Within PBE, BaSrRu2O6 [P4/mmm] (remark: doubtful) is found to have a largest spin moment on one atom of 1.271 μB.

Ba2TiRuO6 [P4/mmm] (-1.5% biaxial strain in the (001) plane) was studied in PBEsol, where its strain normal to the (001) plane equals 1.083 %.

Within rVV10, Pt3Se4Te2 [P3m1, #156] is found to have a density of states within about 0.2 eV of the Fermi level of 0.331 states/eV per atom.

FeVS2Se2 [P-6m2, #187] was studied in optB88-vdW, where its theoretical band gap equals 0.0 eV.

Within PBE+D3(BJ), HfSnP2I2 [Pm] (-3% biaxial strain in the (100) plane, other dimensions held) is found to have a mean distance to the nearest neighbour of 2.660 Å, a shortest distance from P to its first shell of neighbours of 2.531 Å and a longest distance from P to its first shell of neighbours of 2.614 Å.

Within rev-vdW-DF2, Ge2SbS2I3 [Cmcm] (at 1 GPa) is found to have an electron effective mass of 0.21 m_e.

MgHfTa2O8 [C2, #5] (-0.5% uniaxial strain along [001]) was studied in SevenNet-l3i5 (machine-learned potential), where its volume equals 11 Å³/atom.

MgCd3S2Se2 [Amm2, #38] (-1.2% biaxial strain in the (010) plane) was studied in PBEsol, where its longest distance from Se to its first shell of neighbours equals 2.609 Å and its strain normal to the (010) plane equals 1.248 %.

HgZnS2 [P63mc] (+2.4% uniaxial strain along [11-20], other dimensions held) was studied in r2SCAN (remark: without LO-TO splitting), where its highest zone-center phonon equals 323 cm-1.

H2TeO3 [P1, #1] (at 5 GPa) was studied in PBEsol, where its volume equals 9 Å³/atom.

gray arsenic [R-3m, #166] was studied in PBE, where its highest zone-centre vibration of the computed cell equals 248.4 cm⁻¹.

Within HSE06@PBE, dolomite-type SrB2SnO6 [R-3] (+3% biaxial strain in the (0001) plane, other dimensions held) is found to have a theoretical band gap of 4.9 eV.

Within r²SCAN+rVV10, YAl2N3 [P-3m1, #164] (remark: without LO-TO splitting) is found to have a highest zone-center phonon of 740 cm-1.

Within PBE+D3(BJ), PbZnSiS4 [R3m] (at 1.5 GPa) is found to have a change in volume of -4.505 %.

SnMoS3Se [P3m1, #156] was studied in r²SCAN+rVV10, where its theoretical band gap equals 0.0 eV.

Within r2SCAN, strontium hafnate (SrHfO3) [Amm2, #38] (at 10 GPa) is found to have a theoretical band gap of 4.4 eV. In the lab, SrHfO3 (cubic perovskite, Pm-3m) at ambient pressure shows a band gap of 6.1 eV.

Within PBE, Ca2MnNbO6 [P4/mmm, #123] is found to have a formation energy of -2.6 eV/atom.

Within LDA, Mn4SeTe3 [P4mm] (+1% biaxial strain in the (001) plane, other dimensions held) is found to have a largest spin moment on one atom of 3.427 μB.

NiPd [P-3m1] (-2.25% uniaxial strain along [1-100], other dimensions held) was studied in MEAM (force field), where its energy relative to the unstrained cell equals 6.683 meV/atom and its uniaxial stress, positive in tension equals -7.524 GPa.

InVO4 [Cmmm] was studied in r2SCAN, where its density equals 5.662 g/cm³, its mean distance to the nearest neighbour equals 1.904 Å, its lattice constant a equals 6.580 Å, its lattice constant b equals 6.821 Å, its lattice constant c equals 3.002 Å and its mean distance from the In site to its 6 nearest neighbours equals 2.133 Å. In experiments on InVO4 (phase not stated), the density is 4.61 g/cm³ (crystalline phase).

Within WC, ordered Sc0.5Al0.5N [P4/mmm, #123] (-1.6% biaxial strain in the (110) plane) is found to have an electron effective mass of 0.21 m_e.

Pb3Zn3SSe5 [P3m1] was studied in HSE06, where its theoretical smallest direct gap equals 1.241 eV.

Within MS2, zinc-blende chromium antimonide [F-43m, #216] is found to have a density of states within about 0.4 eV of the Fermi level of 0.461 states/eV per atom, a spin polarisation near the Fermi level of 99.25 % and a largest spin moment on one atom of 3.518 μB. Experimentally, CrSb (P63/mmc) has an ordered moment of 2.7 μB (for Cr, 298 K, neutron diffraction).

IrCo2Ag [P4/mmm, #123] was studied in PBEsol, where its theoretical band gap equals 0.0 eV.

CoNiSi4 [P4/mmm, #123] (-4.5% biaxial strain in the (001) plane) was studied in PBEsol, where its lattice constant a equals 3.604 Å, its lattice constant c equals 5.646 Å, its density equals 5.206 g/cm³, its mean distance to the nearest neighbour equals 2.277 Å, its shortest distance from Co to its first shell of neighbours equals 2.271 Å and its longest distance from Co to its first shell of neighbours equals 2.271 Å.

Within PET-OMat-S+D3(BJ) (machine-learned potential), Sn4S7Se [P3m1] is found to have a volume of 23 Å³/atom.

Within PBE, LaPd2 [P6/mmm, #191] is found to have a density of states within about 0.2 eV of the Fermi level of 0.603 states/eV per atom and a mean Fermi velocity of 4.192 10⁵ m/s.

Within GW (G0W0 from PBE), InGa2AlAs4 [P-4m2, #115] is found to have a theoretical smallest direct gap of 1.128 eV.

HfPtTe4 [P2/m, #10] was studied in PBE+D3(BJ), where its mean distance from the Te site to its 3 nearest neighbours equals 2.805 Å.

α-zirconium [P6_3/mmc, #194] (-3.6% biaxial strain in the (0001) plane) was studied in ADP (force field), where its lowest optical phonon at the zone centre (negative if imaginary) equals 78.00 cm⁻¹.

MoReS4 [P-6m2, #187] was studied in LDA (remark: doubtful: it includes the strain energy of another functional's geometry), where its formation energy equals -0.8 eV/atom.

Na4SnO4 [P-1] was studied in PBE, where its longest distance from O to its first shell of neighbours equals 2.008 Å.